Simulation summary

According to r2SCAN, Ho4Si3B8 (P4/mbm, #127) has a bulk modulus K of 121 GPa.